DFT results

When the (100) facet of orthorhombic VTiO4 (Cmmm, orthorhombic) (6.5 Å thick layer) is calculated with PBE, the mean NN distance is 1.837 angstrom, the extent of the slab's atomic coordinates along the surface normal is 6.100 angstrom and the closest atom–atom distance is 1.741 angstrom.
When the (100) facet of orthorhombic Si2CGe (Pmn21, orthorhombic) (6.7 Å thick layer) is calculated with PBE, the mean NN distance is 1.986 angstrom, the extent of the slab's atomic coordinates along the surface normal is 6.473 angstrom and the closest atom–atom distance is 1.791 angstrom.
When a sheet of InGaSe2 (R3m) (3 layers) is calculated with PBE+D3(BJ), the mean NN distance is 2.574 angstrom, the out-of-plane distance between the outermost atoms is 21.37 angstrom and the mean interlayer d-spacing is 8.125 angstrom.
When the (11-20) facet of trigonal Cd2SrPSb (P3m1, trigonal) (4.5 Å thick layer) is calculated with PBEsol, the mean NN distance is 2.721 angstrom, the extent of the slab's atomic coordinates along the surface normal is 3.173 angstrom and the closest atom–atom distance is 2.552 angstrom.
We ran LDA on the (010) facet of orthorhombic Mo5Nb (Cmmm, orthorhombic) (6.7 Å thick layer) and found that its mean NN distance is 2.665 angstrom, its extent of the slab's atomic coordinates along the surface normal is 4.380 angstrom and its closest atom–atom distance is 2.638 angstrom.
We ran PBEsol on the (11-20) facet of rhombohedral VInC2 (R3m, rhombohedral) (10.2 Å thick layer) and found that its mean NN distance is 1.922 angstrom, its extent of the slab's atomic coordinates along the surface normal is 8.893 angstrom and its closest atom–atom distance is 1.787 angstrom.
We ran PBE on the (11-20) facet of rhombohedral ordered Sn0.5Si0.5C (R3m, rhombohedral) (10.0 Å thick layer) and found that its mean NN distance is 1.930 angstrom, its extent of the slab's atomic coordinates along the surface normal is 8.874 angstrom and its closest atom–atom distance is 1.817 angstrom.
We ran LDA on the (100) surface of Ag3Sn (Pmmn) (4.7 Å film) and found that its mean NN distance is 2.873 angstrom, its extent of the slab's atomic coordinates along the surface normal is 2.483 angstrom and its closest atom–atom distance is 2.862 angstrom.
When the (110) facet of monoclinic CuNiSe2S2 (P2/m, monoclinic) (11.6 Å thick layer) is calculated with PBEsol, the mean NN distance is 2.270 angstrom, the extent of the slab's atomic coordinates along the surface normal is 10.09 angstrom and the closest atom–atom distance is 2.121 angstrom.
When the (10-10) facet of trigonal AlSc2N3 (P-3m1, trigonal) (5.4 Å thick layer) is calculated with PBE, the mean NN distance is 1.944 angstrom, the extent of the slab's atomic coordinates along the surface normal is 4.745 angstrom and the closest atom–atom distance is 1.818 angstrom.
When a sheet of monoclinic TaHfTe4 (P2/m, monoclinic) (3L) is calculated with rev-vdW-DF2, the mean NN distance is 2.826 angstrom, the out-of-plane distance between the outermost atoms is 17.12 angstrom and the mean interlayer d-spacing is 6.739 angstrom.
When a (100) film of TaGa3 (about 10 Å thick, with Cd for the outermost Ga) is calculated with PBEsol, the mean NN distance is 2.730 angstrom, the out-of-plane distance between the outermost atoms is 8.617 angstrom and the substituent–host nearest-neighbor distance in the film is 2.905 angstrom.
We ran r²SCAN+D3(BJ) on a sheet of monoclinic Pt2Sn2S7Se (Cm, monoclinic) (2L) and found that its mean NN distance is 2.452 angstrom, its out-of-plane distance between the outermost atoms is 8.865 angstrom and its mean interlayer d-spacing is 5.825 angstrom.
We ran PBEsol on the (001) facet of α-SrSi2 (9.7 Å thick layer) and found that its mean NN distance is 2.628 angstrom, its extent of the slab's atomic coordinates along the surface normal is 8.499 angstrom and its closest atom–atom distance is 2.338 angstrom.
When a sheet of SnZnTeSe (R3m) (2 layers) is calculated with rev-vdW-DF2, the mean NN distance is 2.701 angstrom, the out-of-plane distance between the outermost atoms is 28.05 angstrom and the mean interlayer d-spacing is 15.25 angstrom.
When a sheet of 3R-MoS2 (R3m, rhombohedral) (2L) is calculated with r²SCAN+D3(BJ), the mean NN distance is 2.401 angstrom, the out-of-plane distance between the outermost atoms is 9.278 angstrom and the mean interlayer d-spacing is 6.169 angstrom.